{"formula": "Mo5Se8Te2", "case": "neutral Te vacancy (site 2 of 2) in a sheet, 30-atom cell", "xc": "LDA", "remark": "doubtful", "ionization energy [eV]": 5.23}
{"formula": "AuCu4", "sg": "C2/m", "xc": "r²SCAN", "density of states within about 0.4 eV of the Fermi level [states/eV per atom]": 0.275}
{"formula": "CdHgZnSe3", "sg": "P1", "xc": "r²SCAN", "lattice constant a [Å]": 4.212, "lattice constant b [Å]": 6.934, "lattice constant c [Å]": 11.27}
{"formula": "Ba5Ge2Bi", "sg": "I4/mcm", "xc": "r²SCAN", "lattice constant a [Å]": 8.887, "lattice constant c [Å]": 16.28}